With r2SCAN+D3(BJ), we obtain for MgSnO<sub>2</sub> (space group I4mm, No. 107) (+1% biaxial strain in (100), no Poisson relaxation) (remark: without LO-TO splitting) a highest-frequency Γ mode without LO–TO splitting of 581 cm^-1. Calculations on CaYC4 (space group Cmmm) (+3% uniaxial strain along [001]) with HSE (remark: without LO-TO splitting) yield a highest-frequency Γ mode without LO–TO splitting of 1870 cm^-1.